Simulation summary

Q: What does r2SCAN meta-GGA give for molybdenum(IV) oxide (MoO₂) (P4₂/mnm, #136) (using the VO₂ cell parameters)?
A: The lowest zone-center optical phonon frequency (negative if imaginary) is -365.0 cm^-1.

Q: What does rSCAN give for orthorhombic cadmium diphosphide?
A: The ΔHf is -0.19 eV/atom.

Q: What does DFT-LDA give for aluminium thiophosphate (AlPS₄) (I4̄, #82) (remark: without LO-TO splitting)?
A: The highest phonon wavenumber at q = 0 (without LO–TO splitting) is 545 cm^-1.

Task: estimate the r2SCAN meta-GGA result for ScInAl2N4 (P-4m2) (at 5 GPa).
Answer: lowest zone-center optical phonon frequency (negative if imaginary) 116.7 cm^-1, Tr(κL)/3 at room temperature 67.37 W m⁻¹ K⁻¹, κ_lat ⊥ c at room temperature 88.42 W m⁻¹ K⁻¹, phonon thermal conductivity along the c-axis at room temperature 25.28 W m⁻¹ K⁻¹ and average κL at room temperature (isotopically pure) 67.63 W m⁻¹ K⁻¹

Task: estimate the HSE06 hybrid DFT result for B₇N₆P (R3m, #160).
Answer: theoretical bandgap 0.00 eV

Q: What does DFT-LDA give for PtNi₂Al (I4̄m2, #119)?
A: The D(E) averaged from about 0.2 eV below to about 0.2 eV above EF is 1.186 states/eV per atom, the average Fermi velocity is 2.178 10⁵ m/s and the maximum local spin moment is 0.000 μ_B.

Q: What does r²SCAN+D3(BJ) give for Sc₃RhAl₃Sn₂ (P6̄2m, #189)?
A: The D(E) averaged from about 0.2 eV below to about 0.2 eV above EF is 0.312 states/eV per atom.

Q: What does SevenNet-0 (machine-learned potential) give for Sc₃Zn₂In (P4/mmm, #123)?
A: The ΔHf is -0.43 eV/atom.

Task: estimate the r²SCAN+SOC result for PtCu (P4/nmm, #129).
Answer: D(E) averaged from about 0.2 eV below to about 0.2 eV above EF 0.568 states/eV per atom and average Fermi velocity 5.295 10⁵ m/s

Task: estimate the r²SCAN+SOC result for Mg₃Be₃Se₄Te₂ (P3m1, #156).
Answer: volume per atom 23.7 Å³/atom

Q: What does DFT-LDA give for AlAsSiSe (P3m1, #156) (uniaxial strain ε = +1% along [112̄0])?
A: The theoretical bandgap is 0.48 eV.

Q: What does WC give for ordered Ga₀.₂₅Al₀.₇₅Sb₀.₅As₀.₅ (Pmm2, #25)?
A: The ΔHf is -0.24 eV/atom.

Task: estimate the HSE06 hybrid DFT result for Ba2LuPO6 (Fm-3m).
Answer: theoretical bandgap 6.29 eV

Task: estimate the DFT (PBEsol) result for Be₂CdZn₂Te₅ (R3m, #160).
Answer: lowest zone-center optical phonon frequency (negative if imaginary) 27.98 cm^-1, mean electronic dielectric constant ε∞ 8.416 and directionally averaged long-wavelength refractive index 2.901

Task: estimate the DFT (PBEsol) result for RhPtNiAl₃ (P4mm, #99).
Answer: volume per atom 13.1 Å³/atom

Q: What does HSE06 hybrid DFT give for Zr₂Ge (P4/nmm, #129)?
A: The incompressibility is 121 GPa.

Q: What does SG4 give for ordered Mg₀.₈Cd₀.₂O (C2/m, #12)?
A: The volume per atom is 10.1 Å³/atom.

Q: What does HISS give for Cs₃Bi₃Te₂SSe₃ (Cm, #8)?
A: The incompressibility is 27 GPa.

Task: estimate the r2SCAN meta-GGA result for dibarium silicate (Ba₂SiO₄) (I4/mmm, #139).
Answer: mean electronic dielectric constant ε∞ 3.949, directionally averaged long-wavelength refractive index 1.987 and ne − no -0.043
In experiments on Ba2SiO4 (Pnma), the refractive index is 1.83 (at 589 nm, greatest principal value).

Q: What does PET-MAD-S 1.6 (machine-learned potential) give for LiThNTe (R3̄m, #166)?
A: The lowest zone-center optical phonon frequency (negative if imaginary) is 65.13 cm^-1.

Task: estimate the vdW-DF3-opt2 result for CaSnS₂ (P4/mmm, #123) (remark: doubtful).
Answer: ΔE relative to P21/m -18.83 meV/atom

Q: What does r2SCAN meta-GGA give for Mn₂CoSn (F4̄3m, #216) (biaxial ε∥ = -1%, (111) plane)?
A: The volume per atom is 14.7 Å³/atom.

Task: estimate the r²SCAN+rVV10 result for ordered Sr₀.₅Ca₀.₅I₀.₂₅Br₁.₇₅ (Cm, #8).
Answer: theoretical lowest direct bandgap 4.664 eV

Q: What does r²SCANh+SOC give for CsRbCaCl₄ (I4mm, #107) (biaxial ε∥ = -2.4%, (001) plane)?
A: The theoretical lowest direct bandgap is 6.515 eV.